DFT results

Al₂O₃ (R-3c, rhombohedral), corundum prototype, 1D strain along the normal to (0001), transverse lattice vectors frozen
functional: r2SCAN
longitudinal modulus (at small strain): 509 GPa